Simulation summary

According to rev-vdW-DF2, vtms adsorbed on Al/Cu-terminated θ-CuAl2(101) (vtms: vinyltrimethylsilane, SiC5H12) has a shortest adsorbate-to-substrate C–Al bond distance of 2.04 angstrom, a C-C bond length of the adsorbed species of 1.54 angstrom and a d$_{max}$(C-Si) within the adsorbate of 1.91 angstrom.